Calculated properties

1. BaMg2Ga6 (Immm), La substituting for Ba, 1 in 4: SOGGA density of states within about 0.4 eV of the Fermi level 0.333 states/eV per atom
2. YZr2Pt9 (P4/mmm), Nb substituting for Zr, 1 in 4: r²SCAN density of states within about 0.4 eV of the Fermi level 0.241 states/eV per atom
3. Ti$_{3}$ZnCN (P-3m1, trigonal): LDA density of states within about 0.4 eV of the Fermi level 0.513 states/eV per atom
4. Cu8Al3 (C2/m): vdW-DF3-opt1 density of states within about 0.4 eV of the Fermi level 0.274 states/eV per atom
5. Sr2MgAu4Ge3 (C222), Sn substituting for Ge (4-fold site), 1 in 9: vdW-DF-cx density of states within about 0.4 eV of the Fermi level 0.404 states/eV per atom
6. L12 Ni3Fe (Pm-3m), Pb substituting for Ni, 1 in 24: r²SCAN density of states within about 0.4 eV of the Fermi level 0.704 states/eV per atom, spin polarisation near the Fermi level -60.53 %, largest spin moment on one atom 3.159 μB
7. Ni3C (R-3c), Cl substituting for C, 25% Cl: PBEsol+U density of states within about 0.4 eV of the Fermi level 0.437 states/eV per atom
8. TaNi$_{6}$Ga (P-6m2, hexagonal): HSE06 density of states within about 0.4 eV of the Fermi level 0.310 states/eV per atom
9. Y$_{3}$Zr$_{2}$N$_{4}$ (P-3m1, trigonal), neutral vacant nitrogen site (VN) (site 1 of 2), 36-atom supercell: HSE06 density of states within about 0.4 eV of the Fermi level 0.339 states/eV per atom
10. fcc Cu, antimony on a lattice site (SbCu), 1 of 27 replaced: LDA (remark: doubtful) density of states within about 0.4 eV of the Fermi level 0.325 states/eV per atom
11. PdAu3 (P63/mmc), Li substituting for Pd, 1 in 6: HSE06 density of states within about 0.4 eV of the Fermi level 0.249 states/eV per atom
12. Hf$_{4}$C$_{2}$SbTe (P-6m2, hexagonal), boron replacing carbon (BC), 1 of 8 replaced: HSE06 density of states within about 0.4 eV of the Fermi level 0.280 states/eV per atom
13. Hf2V2C3 (C2/m): HSE06 density of states within about 0.4 eV of the Fermi level 0.286 states/eV per atom
14. Ca$_{3}$Pt$_{2}$In$_{3}$ (P31m, trigonal), iridium replacing platinum (IrPt), 1 of 6 replaced: mBEEF density of states within about 0.4 eV of the Fermi level 0.522 states/eV per atom
15. FeIr$_{2}$Zn (P4/mmm, tetragonal), aluminum replacing zinc (AlZn), 1 of 8 replaced: r²SCAN density of states within about 0.4 eV of the Fermi level 0.643 states/eV per atom, spin polarisation near the Fermi level -1.25 %, net spin moment of the cell 0.321 μB, largest spin moment on one atom 3.047 μB
16. FeNi$_{6}$Ag (P4/mmm, tetragonal), aluminum replacing iron (AlFe), 1 of 4 replaced: r²SCAN density of states within about 0.4 eV of the Fermi level 0.807 states/eV per atom, spin polarisation near the Fermi level -61.74 %, net spin moment of the cell 23.07 μB, largest spin moment on one atom 3.082 μB
17. MgLa$_{14}$Bi (P4/mmm, tetragonal), neutral vacant lanthanum site (VLa) (site 1 of 5), 32-atom supercell: HSE06 density of states within about 0.4 eV of the Fermi level 1.170 states/eV per atom
18. Ag3CuAl2 (P3m1), Zn substituting for Al (site 2 of 2), 1 in 8: PBEsol density of states within about 0.4 eV of the Fermi level 0.272 states/eV per atom
19. MgAgF$_{4}$ (P2$_{1}$/c, monoclinic): PBEsol density of states within about 0.4 eV of the Fermi level 0.402 states/eV per atom
20. Hf$_{2}$TaRu (P4/mmm, tetragonal), scandium replacing hafnium (ScHf), 1 of 16 replaced: r²SCAN density of states within about 0.4 eV of the Fermi level 0.795 states/eV per atom
21. Ca$_{3}$Cu$_{2}$ (P4/mbm, tetragonal), zinc replacing copper (ZnCu), 1 of 12 replaced: PBEsol density of states within about 0.4 eV of the Fermi level 0.676 states/eV per atom
22. RuIr$_{2}$Co (I-4m2, tetragonal), platinum replacing ruthenium (PtRu), dopant: Pt, 12.5%: r2SCAN+rVV10 (remark: doubtful: the cells may be in different spin or electronic states, so their differences needn't come from the stated change) density of states within about 0.4 eV of the Fermi level 0.949 states/eV per atom
23. Y$_{2}$CoPtC (P4/mmm, tetragonal), zinc replacing cobalt (ZnCo), 1 of 6 replaced: MS0 density of states within about 0.4 eV of the Fermi level 0.483 states/eV per atom
24. Pt$_{5}$SSe$_{9}$ (P3m1, trigonal), neutral vacant selenium site (VSe) (site 9 of 9), 60-atom supercell: LDA density of states within about 0.4 eV of the Fermi level 0.265 states/eV per atom